DFT results

When Ca3Cu2O5 (space group Immm) (temperature: 300, mass of: Ca, mass: 87.6) is calculated with Boltzmann equation in r2SCAN+U, with Ca's mass set to 87.6 (remark: without scattering by spins), the mean lattice thermal conductivity at 300 K by the Boltzmann equation in r2SCAN+U, with one element's mass changed is 5.76 W/(m K), the lattice thermal conductivity in its best direction at 300 K by the Boltzmann equation in r2SCAN+U, with one element's mass changed is 6.70 W/(m K), the lattice thermal conductivity in its worst direction at 300 K by the Boltzmann equation in r2SCAN+U, with one element's mass changed is 5.03 W/(m K), the ratio of the best direction's lattice thermal conductivity to the worst's at 300 K by the Boltzmann equation in r2SCAN+U, with one element's mass changed is 1.33, the mean lattice thermal conductivity with one isotope of each element at 300 K by the Boltzmann equation in r2SCAN+U, with one element's mass changed is 5.80 W/(m K) and the lattice thermal conductivity along a at 300 K by the Boltzmann equation in r2SCAN+U, with one element's mass changed is 5.55 W/(m K).
We ran Boltzmann equation in r2SCAN+U, with Na's mass set to 4 on NaNi2IO6 (space group R-3) (temperature: 300, mass of: Na, mass: 4.0) (remark: without scattering by spins) and found that its mean lattice thermal conductivity at 300 K by the Boltzmann equation in r2SCAN+U, with one element's mass changed is 12.86 W/(m K), its lattice thermal conductivity in its best direction at 300 K by the Boltzmann equation in r2SCAN+U, with one element's mass changed is 18.79 W/(m K), its lattice thermal conductivity in its worst direction at 300 K by the Boltzmann equation in r2SCAN+U, with one element's mass changed is 0.99 W/(m K), its ratio of the best direction's lattice thermal conductivity to the worst's at 300 K by the Boltzmann equation in r2SCAN+U, with one element's mass changed is 19.02, its mean lattice thermal conductivity with one isotope of each element at 300 K by the Boltzmann equation in r2SCAN+U, with one element's mass changed is 12.98 W/(m K) and its lattice thermal conductivity along a at 300 K by the Boltzmann equation in r2SCAN+U, with one element's mass changed is 18.79 W/(m K).
When the potassium lithium copper fluoride K2LiCuF6 (space group Fm-3m) (temperature: 300, mass of: Li, mass: 1.0) is calculated with Boltzmann equation in r2SCAN+U, with Li's mass set to 1 (remark: without scattering by spins), the mean lattice thermal conductivity at 300 K by the Boltzmann equation in r2SCAN+U, with one element's mass changed is 3.00 W/(m K), the lattice thermal conductivity in its best direction at 300 K by the Boltzmann equation in r2SCAN+U, with one element's mass changed is 3.00 W/(m K), the lattice thermal conductivity in its worst direction at 300 K by the Boltzmann equation in r2SCAN+U, with one element's mass changed is 3.00 W/(m K), the ratio of the best direction's lattice thermal conductivity to the worst's at 300 K by the Boltzmann equation in r2SCAN+U, with one element's mass changed is 1.00, the mean lattice thermal conductivity with one isotope of each element at 300 K by the Boltzmann equation in r2SCAN+U, with one element's mass changed is 3.00 W/(m K) and the lattice thermal conductivity along a at 300 K by the Boltzmann equation in r2SCAN+U, with one element's mass changed is 3.00 W/(m K).
We ran Boltzmann equation in r2SCAN+U, with Zn's mass set to 300 on Zn2Pd3O8 (space group C2/m) (temperature: 300, mass of: Zn, mass: 300.0) and found that its mean lattice thermal conductivity at 300 K by the Boltzmann equation in r2SCAN+U, with one element's mass changed is 7.27 W/(m K), its lattice thermal conductivity in its best direction at 300 K by the Boltzmann equation in r2SCAN+U, with one element's mass changed is 10.40 W/(m K), its lattice thermal conductivity in its worst direction at 300 K by the Boltzmann equation in r2SCAN+U, with one element's mass changed is 4.12 W/(m K), its ratio of the best direction's lattice thermal conductivity to the worst's at 300 K by the Boltzmann equation in r2SCAN+U, with one element's mass changed is 2.52, its mean lattice thermal conductivity with one isotope of each element at 300 K by the Boltzmann equation in r2SCAN+U, with one element's mass changed is 7.49 W/(m K) and its mean width of the phonons, as a share of their frequency, at 300 K by the Boltzmann equation in r2SCAN+U, with one element's mass changed is 1.50 %.